Simulation summary

## initially clean Co(0001) after adsorption of 4.8 H atoms per nm², surface area of 0.63 nm² per cell
RPBE//r2SCAN+rVV10 results
remark: r2SCAN+rVV10 missed its lab check on level shifts
electronic work function: 4.79 eV
modification-induced work function change, ΔΦ: -0.04 eV

## an adlayer of Cp on Al-terminated Ni2Al3(10-11), 1.93 nm² cell
rev-vdW-DF2 results
remark: at best metastable in rev-vdW-DF2; a forced packing, past saturation
work function Φ at 6.2 nm⁻²: 3.85 eV
layer-averaged Bader charge of the adsorbates at a surface density of 6.2 nm⁻²: -0.76 e